Simulation summary

Compound; Space group; Case; Method; Remark; Oxygen-17 hyperfine interaction tensor eigenvalue closest to zero [MHz]; ¹⁷O HFC principal value A_ii (second largest in magnitude) [MHz]; Oxygen-17 hyperfine interaction tensor eigenvalue farthest from zero [MHz]; A_iso^core(¹⁷O) [MHz]
α-quartz SiO2; P3221; As on Si's site next to interstitial F, charge +1, spin 1/2, about C1 symmetry, nucleus: O with 2 Si at 1.65 Å, 1.93 Å from the atom with the most spin; HSE; -; -48.2; -49.0; -255; 56.5
m-hafnia; -; Si substituting for Hf neighboring an O interstitial (Si_Hf–O_i), charge -1, spin 1/2, about C1 symmetry, nucleus: O with 3 Hf at 2.09 to 2.15 Å, 4.45 Å from the atom with the most spin; HSE; this charge is never the stable one; -4.63; -4.69; -12.5; 1.92